{"compound": "Co2Cu2Al", "space_group": "Imm2", "system": "(110) surface, 8.3 Å film", "method": "rVV10", "near-Fermi-level density of states (DOS, window half-width ≈ 0.2 eV) [states/eV per atom]": 0.747, "spin polarisation near the Fermi level [%]": -47.34, "largest local magnetic moment (spin contribution) [Bohr magnetons]": 1.554}
{"compound": "PtNiGeSi", "system": "thin (110)-oriented layer, approximately 7 Å in thickness, {110}-oriented in the parent tetragonal frame, vanadium in place of the outermost germanium", "method": "PBE", "near-Fermi-level density of states (DOS, window half-width ≈ 0.2 eV) [states/eV per atom]": 0.803, "spin polarisation near the Fermi level [%]": 22.85, "largest local magnetic moment (spin contribution) [Bohr magnetons]": 1.093}
{"compound": "intermetallic RhCu", "space_group": "P-6m2, No. 187", "method": "r²SCAN", "near-Fermi-level density of states (DOS, window half-width ≈ 0.2 eV) [states/eV per atom]": 1.035, "Fermi-surface average of vF [10⁵ m/s]": 3.682}
{"compound": "vanadium niobium nitride VNbN2", "space_group": "P-6m2, No. 187", "method": "LDA", "near-Fermi-level density of states (DOS, window half-width ≈ 0.2 eV) [states/eV per atom]": 0.174, "Fermi-surface average of vF [10⁵ m/s]": 2.487}
{"compound": "Cr2CO", "space_group": "P-6m2, No. 187", "system": "(11-20) slab, 6.8 Å thick film", "method": "PBE", "remark": "doubtful", "near-Fermi-level density of states (DOS, window half-width ≈ 0.2 eV) [states/eV per atom]": 0.937}
{"compound": "GeSiCSn", "space_group": "R3m, No. 160", "method": "PBE", "near-Fermi-level density of states (DOS, window half-width ≈ 0.2 eV) [states/eV per atom]": 0.044}
{"compound": "orthorhombic NiGe", "space_group": "Pnma", "system": "(100) surface, 10.6 Å film", "method": "r2SCAN+rVV10", "near-Fermi-level density of states (DOS, window half-width ≈ 0.2 eV) [states/eV per atom]": 0.423}
{"compound": "intermetallic AgAl", "space_group": "P-6m2, No. 187", "system": "(11-20) slab, 7.3 Å thick film", "method": "WC", "remark": "doubtful", "near-Fermi-level density of states (DOS, window half-width ≈ 0.2 eV) [states/eV per atom]": 0.300}
{"compound": "Ni3Al4", "space_group": "C2/m", "system": "(001) surface, 13.6 Å film", "method": "PBE", "near-Fermi-level density of states (DOS, window half-width ≈ 0.2 eV) [states/eV per atom]": 0.505}
{"compound": "rock-salt SnAs", "space_group": "Fm-3m", "method": "r2SCAN+D3(BJ)", "near-Fermi-level density of states (DOS, window half-width ≈ 0.2 eV) [states/eV per atom]": 0.297, "Fermi-surface average of vF [10⁵ m/s]": 15.49}
{"compound": "rocksalt GeC", "space_group": "Fm-3m, No. 225", "system": "(001) slab, 6.5 Å thick film", "method": "PBEsol", "near-Fermi-level density of states (DOS, window half-width ≈ 0.2 eV) [states/eV per atom]": 0.443}
{"compound": "intermetallic PdAu", "space_group": "Pm-3m, No. 221", "system": "(110) slab, 9.1 Å thick film", "method": "LDA", "remark": "doubtful", "near-Fermi-level density of states (DOS, window half-width ≈ 0.2 eV) [states/eV per atom]": 0.770}